Relaxed structures from a DFT study of Er on Mg's site in MgZnO2 (Pmc21)

They can include metastable forms and reference structures, such as a clean host or a free molecule. Learned potentials proposed many of the starting structures, and made any amorphous part.

A periodic cell (ErMg15O32Zn16, charge +1), relaxed in r2SCAN with forces of up to 0.13 eV/Å left:
64
Lattice="-6.5291 5.614 5.1527 -6.5291 5.614 -5.1527 -6.5291 -5.614 5.1527" pbc="T T T"
Mg -6.527 4.583 -2.501
O -8.187 3.732 -1.982
O -4.865 3.732 -1.982
O -9.813 6.517 -1.964
Mg -9.711 0.967 -0.003
Mg -6.526 0.962 -0.005
Mg -3.341 0.967 -0.002
Zn -8.169 3.742 0
Zn -4.884 3.742 0
Zn -11.38 3.826 -0.014
Mg -13.055 6.559 0.018
Mg -9.785 6.57 0.001
Zn -11.386 9.301 -0.01
Er -13.057 0.972 0.079
O -6.526 4.725 0.522
O -11.284 1.943 0.63
O -8.123 1.877 0.609
O -4.929 1.877 0.609
O -13.055 4.673 0.601
O -9.765 4.721 0.623
O -11.415 7.446 0.598
O -13.055 10.183 0.664
Mg -6.526 4.627 2.482
Mg -9.786 -0.96 2.569
Mg -6.526 -0.953 2.581
Mg -3.266 -0.96 2.569
Zn -14.754 1.901 2.642
Zn -11.356 1.901 2.642
Zn -8.138 1.864 2.591
Zn -4.915 1.864 2.591
Mg -16.333 4.663 2.587
Mg -13.055 4.658 2.576
Mg -9.777 4.664 2.588
Zn -14.691 7.467 2.58
Zn -11.419 7.466 2.581
O -13.054 0.917 3.042
O -8.153 -1.874 3.159
O -4.899 -1.875 3.159
O -9.768 0.903 3.189
O -6.526 0.905 3.206
O -14.693 3.777 3.174
O -11.417 3.777 3.173
O -8.14 3.76 3.164
O -4.911 3.761 3.164
O -16.338 6.533 3.187
O -13.055 6.526 3.178
O -9.772 6.532 3.188
Zn -8.202 -1.789 5.139
Mg -13.055 0.976 5.069
Zn -8.196 3.688 5.142
Mg -9.796 0.956 5.153
Zn -14.683 3.776 5.159
Zn -11.428 3.776 5.159
O -14.676 1.875 5.693
O -11.434 1.874 5.693
O -16.335 4.713 5.75
O -8.297 -3.67 5.784
O -9.817 -0.892 5.775
O -8.166 1.833 5.75
O -13.055 4.713 5.766
O -9.776 4.713 5.75
Zn -14.718 1.881 7.668
Zn -11.393 1.881 7.668
O -13.055 0.899 8.266

A periodic cell (ErMg39O80Zn40, charge +1), relaxed in r2SCAN with forces of up to 0.18 eV/Å left:
160
Lattice="13.0582 0 0 6.5291 5.614 -10.3053 6.5291 11.228 5.1527" pbc="T T T"
Mg 6.529 4.567 -7.655
Mg 9.801 4.644 -7.728
Mg 16.316 4.644 -7.729
Mg 13.058 4.65 -7.738
Zn 8.236 7.515 -7.656
Zn 11.446 7.492 -7.722
Zn 14.672 7.488 -7.72
Zn 17.882 7.515 -7.656
Mg 9.807 10.288 -7.73
Mg 13.058 10.278 -7.733
Mg 16.305 10.288 -7.73
Mg 19.585 10.283 -7.724
O 6.53 6.521 -7.268
O 9.82 6.513 -7.117
O 13.058 6.516 -7.121
O 16.299 6.512 -7.116
O 11.427 9.369 -7.141
O 14.686 9.367 -7.14
O 17.947 9.388 -7.142
O 21.223 9.387 -7.142
O 13.054 12.149 -7.123
O 16.311 12.155 -7.127
O 19.582 12.153 -7.136
O 22.853 12.155 -7.127
Zn 11.432 3.747 -5.173
Zn 14.689 3.747 -5.172
Mg 6.529 6.559 -5.228
Mg 13.059 6.562 -5.152
Mg 13.057 12.162 -5.152
Mg 16.33 12.163 -5.157
Mg 19.586 12.187 -5.161
Mg 22.842 12.162 -5.157
Zn 14.738 14.901 -5.159
Zn 24.436 14.901 -5.161
Zn 17.955 14.968 -5.158
Zn 21.215 14.968 -5.158
Zn 4.878 3.727 -5.138
Zn 8.182 3.727 -5.136
Mg 9.808 6.556 -5.142
Mg 16.309 6.556 -5.141
Zn 8.158 9.36 -5.143
Zn 11.427 9.351 -5.148
Zn 14.683 9.351 -5.148
Zn 17.951 9.359 -5.143
O 6.53 4.696 -4.6
O 13.06 4.687 -4.552
O 8.151 7.456 -4.614
O 11.43 7.468 -4.563
O 14.687 7.468 -4.563
O 17.967 7.457 -4.614
O 9.791 10.296 -4.556
O 16.32 10.297 -4.556
O 19.584 10.311 -4.566
O 11.418 13.052 -4.561
O 14.697 13.052 -4.559
O 17.951 13.089 -4.578
O 21.222 13.09 -4.578
O 16.309 15.935 -4.553
O 19.586 15.924 -4.558
O 22.864 15.934 -4.554
O 9.805 4.686 -4.545
O 16.314 4.686 -4.544
O 13.056 10.298 -4.544
O 13.058 15.784 -4.489
Zn 4.907 1.866 -2.581
Zn 8.156 1.865 -2.581
Zn 11.387 1.878 -2.632
Zn 14.734 1.879 -2.632
Mg 6.529 4.656 -2.611
Mg 9.793 4.655 -2.578
Mg 13.058 4.652 -2.585
Mg 16.323 4.656 -2.577
Zn 8.154 7.468 -2.611
Zn 11.429 7.48 -2.576
Zn 14.682 7.48 -2.576
Zn 17.962 7.468 -2.61
Mg 9.798 10.253 -2.588
Mg 13.059 10.259 -2.573
Mg 16.32 10.253 -2.587
Mg 19.588 10.263 -2.594
Zn 11.42 13.062 -2.572
Zn 14.698 13.064 -2.57
Zn 17.956 13.083 -2.59
Zn 21.222 13.083 -2.589
O 4.9 3.749 -2.001
O 8.158 3.748 -2.003
O 11.429 3.733 -1.985
O 14.687 3.735 -1.984
O 6.529 6.521 -1.996
O 9.788 6.527 -1.99
O 13.057 6.515 -1.971
O 16.327 6.529 -1.99
O 8.161 9.348 -2.02
O 17.957 9.349 -2.02
O 11.427 9.357 -1.986
O 14.691 9.357 -1.986
O 9.786 12.123 -1.984
O 13.059 12.133 -1.97
O 16.332 12.124 -1.984
O 19.588 12.136 -1.997
O 11.4 14.948 -1.976
O 14.717 14.95 -1.975
O 17.96 14.967 -2.004
O 21.215 14.968 -2.004
Mg 3.35 0.959 -0.007
Mg 6.53 0.951 -0.007
Mg 9.71 0.958 -0.007
Zn 4.916 3.757 -0.006
Zn 8.142 3.756 -0.009
Zn 11.376 3.831 -0.009
Zn 14.737 3.834 -0.008
Mg 6.53 6.581 -0.021
Mg 9.78 6.598 -0.015
Mg 13.058 6.574 0
Mg 16.336 6.599 -0.016
Zn 8.171 9.361 -0.035
Zn 11.432 9.356 0.002
Zn 14.694 9.356 0.002
Zn 17.952 9.361 -0.036
Mg 9.799 12.169 -0.02
Mg 13.061 12.172 0.001
Mg 16.322 12.17 -0.02
Mg 19.59 12.185 -0.032
Er 13.057 0.971 0.089
O 1.774 1.942 0.63
O 4.933 1.88 0.593
O 8.127 1.879 0.595
O 11.286 1.94 0.631
O 3.297 4.732 0.601
O 6.529 4.717 0.601
O 9.76 4.731 0.601
O 13.057 4.68 0.6
O 8.152 7.492 0.581
O 11.424 7.471 0.585
O 14.692 7.471 0.585
O 17.965 7.492 0.581
O 9.792 10.305 0.596
O 13.062 10.303 0.606
O 16.331 10.306 0.597
O 19.59 10.311 0.553
O 11.425 13.074 0.588
O 14.697 13.073 0.588
O 17.956 13.085 0.561
O 21.225 13.085 0.561
Mg 6.529 10.232 2.501
Zn 4.896 7.479 2.567
Zn 8.15 7.48 2.567
Zn 11.415 7.486 2.574
Zn 14.689 7.486 2.575
Mg 9.791 10.267 2.564
Mg 13.058 10.264 2.575
Mg 16.326 10.267 2.565
O 19.59 12.129 3.121
O 8.151 9.375 3.169
O 11.419 9.371 3.161
O 14.697 9.371 3.161
O 17.965 9.374 3.168
O 9.79 12.141 3.183
O 13.06 12.139 3.176
O 16.329 12.141 3.183

A periodic cell (ErMg15O32Zn16, charge +1), relaxed in HSE06:
64
Lattice="-6.5291 5.614 5.1527 -6.5291 5.614 -5.1527 -6.5291 -5.614 5.1527" pbc="T T T"
Mg -6.526 4.583 -2.495
O -8.187 3.731 -1.977
O -4.866 3.731 -1.977
O -9.813 6.523 -1.964
Mg -9.71 0.964 -0.004
Mg -6.526 0.958 -0.005
Mg -3.342 0.964 -0.003
Zn -8.168 3.737 0.002
Zn -4.884 3.737 0.002
Zn -11.375 3.827 -0.014
Mg -13.055 6.554 0.018
Mg -9.784 6.565 0
Zn -11.384 9.289 -0.01
Er -13.056 0.963 0.086
O -6.526 4.717 0.522
O -11.276 1.949 0.638
O -8.122 1.874 0.608
O -4.93 1.874 0.608
O -13.055 4.664 0.598
O -9.762 4.717 0.621
O -11.413 7.44 0.599
O -13.055 10.158 0.67
Mg -6.526 4.63 2.485
Mg -9.789 -0.956 2.569
Mg -6.526 -0.95 2.582
Mg -3.263 -0.956 2.569
Zn -14.759 1.911 2.648
Zn -11.351 1.911 2.648
Zn -8.137 1.864 2.589
Zn -4.915 1.864 2.588
Mg -13.055 4.663 2.576
Mg -9.774 4.67 2.588
Zn -14.691 7.469 2.579
Zn -11.419 7.469 2.579
O -13.055 0.924 3.038
O -8.155 -1.873 3.16
O -4.896 -1.873 3.16
O -9.768 0.909 3.188
O -6.526 0.909 3.204
O -14.695 3.781 3.177
O -11.415 3.781 3.177
O -8.14 3.758 3.166
O -4.912 3.758 3.167
O -16.34 6.541 3.185
O -13.055 6.532 3.176
O -9.77 6.541 3.185
Zn -8.207 -1.787 5.138
Mg -13.055 0.972 5.074
Zn -8.197 3.676 5.143
Mg -9.797 0.951 5.153
Zn -14.683 3.777 5.159
Zn -11.428 3.777 5.159
O -14.678 1.878 5.688
O -11.432 1.878 5.688
O -16.338 4.708 5.748
O -9.773 4.708 5.748
O -8.306 -3.664 5.791
O -9.82 -0.897 5.774
O -8.168 1.827 5.752
O -13.055 4.708 5.765
Mg -9.807 -0.944 7.74
Zn -14.719 1.888 7.659
Zn -11.391 1.889 7.659
O -13.055 0.909 8.247

A periodic cell (ErMg15O32Zn16, net moment 1 μB), relaxed in HSE06:
64
Lattice="-6.5291 5.614 5.1527 -6.5291 5.614 -5.1527 -6.5291 -5.614 5.1527" pbc="T T T"
Mg -6.521 4.58 -2.503
O -8.182 3.729 -1.987
O -4.86 3.729 -1.987
O -9.81 6.52 -1.971
Mg -9.705 0.964 -0.014
Mg -6.521 0.958 -0.017
Mg -3.337 0.964 -0.014
Zn -8.164 3.742 -0.007
Zn -4.879 3.742 -0.007
Zn -11.372 3.832 -0.026
Mg -13.05 6.556 0.007
Mg -9.778 6.566 -0.008
Zn -11.377 9.295 -0.023
Er -13.05 0.96 0.088
O -6.521 4.721 0.516
O -8.117 1.876 0.595
O -4.925 1.876 0.595
O -11.268 1.954 0.626
O -13.05 4.673 0.593
O -9.757 4.722 0.615
O -11.408 7.444 0.586
O -13.05 10.156 0.665
Mg -6.521 4.631 2.478
Mg -9.785 -0.955 2.56
Mg -6.521 -0.95 2.571
Mg -3.257 -0.955 2.56
Zn -14.754 1.909 2.638
Zn -11.346 1.909 2.638
Zn -8.132 1.861 2.577
Zn -4.91 1.861 2.577
Mg -13.05 4.663 2.568
Mg -9.77 4.67 2.579
Zn -14.687 7.466 2.567
Zn -11.413 7.466 2.567
O -13.05 0.918 3.027
O -8.151 -1.871 3.147
O -4.891 -1.871 3.147
O -9.762 0.906 3.182
O -6.521 0.906 3.196
O -14.69 3.782 3.167
O -11.41 3.782 3.167
O -8.136 3.756 3.151
O -4.906 3.756 3.151
O -16.334 6.538 3.177
O -13.05 6.531 3.167
O -9.767 6.538 3.177
Zn -8.199 -1.782 5.127
Mg -13.05 0.972 5.061
Mg -9.793 0.952 5.144
Zn -8.193 3.682 5.13
Zn -14.678 3.779 5.15
Zn -11.422 3.779 5.151
O -8.163 1.83 5.738
O -14.672 1.877 5.677
O -11.429 1.877 5.677
O -16.332 4.713 5.741
O -9.768 4.713 5.741
O -8.303 -3.66 5.779
O -9.814 -0.892 5.767
O -13.05 4.714 5.757
Mg -9.802 -0.944 7.731
Zn -14.711 1.885 7.653
Zn -11.389 1.885 7.653
O -13.05 0.904 8.249

A periodic cell (ErMg15O32Zn16, charge +1), relaxed in DD-RSH-CAM:
64
Lattice="-6.5291 5.614 5.1527 -6.5291 5.614 -5.1527 -6.5291 -5.614 5.1527" pbc="T T T"
Mg -6.526 4.587 -2.497
O -8.184 3.737 -1.98
O -4.868 3.737 -1.98
O -9.813 6.525 -1.959
Mg -9.71 0.96 -0.002
Mg -6.526 0.952 -0.004
Mg -3.342 0.959 -0.002
Zn -8.167 3.736 0.002
Zn -4.885 3.735 0.002
Zn -11.372 3.825 -0.012
Mg -13.055 6.546 0.016
Mg -9.784 6.556 -0.001
Zn -11.384 9.282 -0.007
Er -13.056 0.958 0.086
O -6.526 4.713 0.53
O -11.275 1.943 0.638
O -8.123 1.866 0.602
O -4.929 1.866 0.602
O -13.055 4.663 0.601
O -9.76 4.718 0.624
O -11.412 7.431 0.595
O -13.055 10.152 0.674
Mg -6.526 4.635 2.487
Mg -9.791 -0.947 2.57
Mg -6.526 -0.944 2.582
Mg -3.261 -0.947 2.57
Zn -8.137 1.863 2.586
Zn -4.915 1.863 2.586
Mg -13.055 4.671 2.576
Mg -9.773 4.679 2.587
Zn -14.69 7.47 2.579
Zn -11.42 7.47 2.579
Zn -14.761 1.915 2.651
Zn -11.349 1.916 2.651
O -13.055 0.925 3.044
O -8.158 -1.865 3.156
O -4.894 -1.865 3.156
O -9.768 0.911 3.193
O -6.526 0.91 3.207
O -14.697 3.79 3.175
O -11.414 3.79 3.174
O -8.141 3.762 3.164
O -4.911 3.762 3.164
O -16.341 6.543 3.189
O -13.055 6.533 3.181
O -9.77 6.543 3.189
Zn -8.21 -1.789 5.141
Mg -13.055 0.962 5.082
Zn -8.197 3.668 5.145
Mg -9.797 0.942 5.152
Zn -14.683 3.778 5.158
Zn -11.428 3.778 5.158
O -8.169 1.817 5.748
O -14.681 1.874 5.679
O -11.43 1.874 5.679
O -8.307 -3.669 5.791
O -9.821 -0.896 5.777
O -16.34 4.708 5.752
O -13.055 4.708 5.769
O -9.771 4.708 5.752
Mg -9.808 -0.935 7.739
Zn -14.721 1.892 7.654
Zn -11.389 1.893 7.653
O -13.055 0.913 8.241

A periodic cell (ErMg15O32Zn16, net moment 1 μB), relaxed in DD-RSH-CAM:
64
Lattice="-6.5291 5.614 5.1527 -6.5291 5.614 -5.1527 -6.5291 -5.614 5.1527" pbc="T T T"
Mg -6.521 4.586 -2.505
O -8.179 3.735 -1.989
O -4.863 3.735 -1.99
O -9.809 6.522 -1.966
Mg -9.706 0.959 -0.014
Mg -6.521 0.952 -0.016
Mg -3.336 0.959 -0.014
Zn -8.163 3.739 -0.006
Zn -4.879 3.739 -0.006
Zn -11.369 3.829 -0.023
Mg -13.05 6.549 0.005
Mg -9.779 6.557 -0.01
Zn -11.378 9.288 -0.02
Er -13.05 0.953 0.086
O -6.521 4.716 0.524
O -11.268 1.948 0.626
O -8.118 1.867 0.588
O -4.924 1.867 0.588
O -13.05 4.672 0.595
O -9.755 4.722 0.617
O -11.407 7.434 0.582
O -13.05 10.149 0.669
Mg -6.521 4.637 2.48
Mg -9.788 -0.947 2.56
Mg -6.521 -0.943 2.571
Mg -3.254 -0.947 2.56
Zn -14.756 1.914 2.641
Zn -11.345 1.914 2.641
Zn -8.133 1.86 2.575
Zn -4.909 1.86 2.575
Mg -13.05 4.671 2.567
Mg -9.769 4.679 2.577
Zn -14.686 7.468 2.568
Zn -11.414 7.468 2.568
O -13.05 0.92 3.035
O -8.153 -1.863 3.144
O -4.889 -1.863 3.144
O -8.137 3.76 3.149
O -4.905 3.76 3.149
O -9.762 0.908 3.186
O -6.521 0.908 3.198
O -14.692 3.791 3.164
O -11.409 3.791 3.164
O -16.334 6.541 3.181
O -13.05 6.532 3.172
O -9.767 6.541 3.181
Zn -8.202 -1.785 5.13
Mg -9.793 0.943 5.143
Mg -13.05 0.961 5.07
Zn -8.193 3.674 5.133
Zn -14.678 3.779 5.149
Zn -11.423 3.779 5.149
O -8.164 1.82 5.734
O -14.675 1.873 5.668
O -11.426 1.873 5.668
O -16.333 4.712 5.745
O -9.767 4.712 5.745
O -8.304 -3.666 5.779
O -9.816 -0.892 5.77
O -13.05 4.713 5.761
Zn -14.714 1.89 7.647
Zn -11.387 1.89 7.647
Mg -9.803 -0.935 7.73
O -13.05 0.909 8.242
